* silicon (100)-(2×1) surface with one OH group and one hydrogen atom per dimer and the groups lined up on one side of the row, band of the skeletal bend at N bonded to two C and Hf (mixed with the skeletal bend at Hf bonded to three N and O; 2 modes per cell) at the reacting site after the step O-H* + Hf(NEtMe)4 → O-Hf(NEtMe)3* + HNEtMe, simulation cell of 1.2 nm²: r²SCAN+rVV10 (remark: the product may have lower forms) position of the band's lowest-lying mode in the harmonic approximation 421 1/cm, position of the band's highest-lying mode in the harmonic approximation 436 1/cm
* α-cristobalite SiO2(101) slab bearing 4.9 single silanols (≡Si-OH) per square nanometer of surface, band of the rock of CH3 bonded to O (4 modes per cell) at the reacting site after the step O-H* + SiPh(OMe)3 → O-SiPh(OMe)2* + MeOH, simulation cell of 1.6 nm²: r²SCAN+rVV10 (remark: such values missed their lab check in r2SCAN+rVV10; the product may have lower forms) position of the band's lowest-lying mode in the harmonic approximation 1173 1/cm, position of the band's highest-lying mode in the harmonic approximation 1211 1/cm, ω_harm for an E-field along the surface normal 1175 1/cm, infrared absorption wavenumber (harmonic approx., in-plane field) 1198 1/cm